DFT results

| Formula | Space group | System | Theory | Remark | Result |
|---|---|---|---|---|---|
| Ni9Si2Sb | P4/mmm | - | DFT-HSE06 | - | formation energy from the elements -0.31 eV/atom |
| Al5P2AsSb2 | R3m | (11-20) surface, 6.1 Å film | DFT-HSE06 | - | surface energy γ 0.72 J m⁻² |
| Hf₅Fe₄Ga | P4/mmm, tetragonal | - | DFT-r2SCAN | doubtful | cell volume per atom 16.1 Å³ per atom |
| La₂Pd₆Sn | P3̄, trigonal | - | r²SCAN+SOC | doubtful: the average over energy may be far from the value at the Fermi level itself, and can even change the other way | near-Fermi-level density of states (DOS, window half-width ≈ 0.4 eV) 0.504 states/eV per atom |